| formula | symmetry | system | method | result |
|---|---|---|---|---|
| TiVO$_{4}$ | No. 20 | - | DFT-HSE06 | calculated smallest valence-to-conduction band separation at the same k-point 1.57 eV |
| Pd$_{4}$Cu$_{4}$Au | No. 139 | - | DFT-r2SCAN | absorption cross section per unit volume of a small sphere in water from 400 to 700 nm 21 μm²/μm³; absorption cross section per unit volume of a small sphere in water from 700 to 1350 nm 4.4 μm²/μm³ |
| Th$_{11}$Ru$_{12}$C$_{18}$ | No. 217 | 99Ru Mössbauer spectrum | DFT-r2SCAN | isomer shift at Ru nuclei with respect to a metallic Ru absorber -0.04 mm/s; Mössbauer quadrupole coupling of ruthenium -0.37 mm/s; electric field gradient V$_{zz}$ at Ru -4.84 ×10²¹ V/m²; η of the EFG at Ru 0.39 |
| BaB$_{4}$Se$_{7}$ | No. 31 | - | DFT-HSE06 | calculated smallest valence-to-conduction band separation at the same k-point 3.06 eV; calculated band gap with SOC 2.96 eV |